Computed values

amorphous In-Ga-Zn oxide (In:Ga:Zn = 1:2:1), O atom (neighbours Ga at 1.90 Å (which has 4 O), Zn at 1.99 Å (4 O), In at 2.13 Å (6 O), In at 2.20 Å (6 O)), defect-free, quenched sample 4, 1 eV broadening, energy scale calibrated to ZnO's measured peak / LAK with a full core hole on r2SCAN geometries (remark: not checked against measurements; a learned potential made the glass) / peak absorption cross section at the oxygen K edge (1st peak out of 2): 1.32 Mb / maximum cross-section σ_max of O K-edge absorption peak 2 of 2: 0.79 Mb
first transition state in the aqueous oxidation of the Si-Si bond of SiHF2-SiH3 (a cluster model of silicon) by H2O2, 3 further explicit waters, etchant at 1 mol/L, multistep oxidation; at this point: Si-O forms and H transfer / ωB97M-V/SMD//B3LYP-D4 / WBI of the Si–Si bond to the leaving group: 0.91 / intrinsic atomic orbital (IAO) charge on the Si center: 1.30 e / intrinsic atomic orbital (IAO) charge of the departing silicon: 0.31 e / Wiberg bond order of the Si–O bond being formed: 0.36
amorphous InGaZnO_x (In/Ga/Zn molar ratio 1/1/4), In atom (neighbours O at 2.08, 2.09, 2.13, 2.15 and 2.15 Å; nearest metal Zn at 2.88 Å; 4.83 Å from the defect) at an O vacancy (charge +1; the missing O was bonded to 1 In and 2 Zn; nearest metals Zn at 1.6 Å, Zn at 1.7 Å, Zn at 2.7 Å, In at 3.0 Å and In at 3.1 Å) / LAK on r2SCAN geometries (remark: not checked against measurements; a learned potential made the glass; it may ionize in a larger cell; the isotropic part lacks core polarization; this form is never the stable one in HSE06) / A_iso(¹¹⁵In): 47.8 MHz / principal hyperfine parameter Aii of ¹¹⁵In (smallest in magnitude): 46.9 MHz / principal value of A(¹¹⁵In) with the second-largest magnitude: 47.2 MHz / ¹¹⁵In hyperfine interaction along the principal axis of strongest coupling: 49.5 MHz
TiBr2(ads) → TiBr(ads) + Br(ads) on TiN(100) with mixed N/Ti termination / RPBE//rev-vdW-DF2 (remark: this method puts whole depositions too far uphill) / ΔE of reaction with adsorbates at infinite separation: 1.19 eV
free-standing ZrO2(111) (cubic P-43m parent phase, thickness of 2 cation layers), bare / r2SCAN+rVV10 (remark: not checked against measurements; the film left that phase as it relaxed, and what it became depends on the search) / surface excess energy per unit area relative to the parent crystal, averaged over both sides: 1.330 J/m2 / energy above the bulk monoclinic (P21/c) polymorph: 1024.5 meV per cation / absolute vacuum-level difference between the two surfaces: 0.00 eV
amorphous InGaZnO_x (In/Ga/Zn molar ratio 1/1/2), Zn atom (neighbours O at 1.97, 1.98 and 2.01 Å; nearest metal Zn at 2.74 Å; 1.86 Å from the defect) with the most spin in its sphere at an O vacancy (charge +1; the missing O was bonded to 1 In, 1 Ga and 2 Zn; nearest metals Zn at 1.9 Å, Zn at 1.9 Å, In at 2.2 Å, Ga at 2.9 Å and Ga at 3.6 Å) / HSE06 on r2SCAN geometries (remark: not checked against measurements; a learned potential made the glass; it may ionize in a larger cell; the isotropic part lacks core polarization; this form is never the stable one in HSE06) / ⁶⁷Zn isotropic hyperfine parameter A_iso: 254 MHz / principal ⁶⁷Zn hyperfine coupling constant of smallest magnitude: 244 MHz / intermediate-magnitude principal value of the ⁶⁷Zn hyperfine tensor: 247 MHz / largest-magnitude principal value of the ⁶⁷Zn hyperfine tensor: 273 MHz
gaseous MoCl2, name: molybdenum dichloride / ωB97M-V//ωB97X-D3(BJ) / contribution of molybdenum 4d atomic orbitals to the molecular orbital that loses an electron on vertical ionization: 62 % / contribution of chlorine 3p atomic orbitals to the molecular orbital that loses an electron on vertical ionization: 24 % / contribution of molybdenum 5s atomic orbitals to the molecular orbital that loses an electron on vertical ionization: 11 % / rms radius of the orbital vacated by ionization without geometry relaxation: 1.6 Å
SiTi (space group #62), interstitial N diffusion, in the fastest direction, along [010] / r2SCAN+rVV10 + harmonic transition-state theory on rescaled r2SCAN geometries and vibrations (remark: not checked against measurements) / log10 of the diffusion coefficient in m²/s at 100 °C: -20.3 / log10 of the diffusion coefficient in m²/s at 400 °C: -14.2 / log10 of the diffusion coefficient in m²/s at 800 °C: -11.4 / diffusion Ea (local Arrhenius slope, 400 °C): 1.01 eV / log10 of the diffusion pre-exponential factor D0 (m²/s) at 400 °C: -6.6